| Crystal | System | Functional | Remark | net Ru growth per cycle at 100 °C [atoms/nm²] | net Ru growth per cycle at 200 °C [atoms/nm²] | net Ru growth per cycle at 300 °C [atoms/nm²] |
|---|---|---|---|---|---|---|
| thermal ALD of Ru on Ru(0001) from Ru(dmpd)2, then HCOOH | doses: 10 Pa for 2 s then 100 Pa for 10 s, with 5 s purges, dmpd: 2,4-dimethylpentadienyl | a mean-field microkinetic model on r2SCAN+rVV10//rev-vdW-DF2 (worse than guessing on published processes) | this model missed its lab check; the model has no sink for the precursor's carbon, so any that stays limits growth; no growth of Ru, with solid C favoured; that may be false, as this functional puts deposition too far uphill | 0.00 | 0.00 | 0.14 |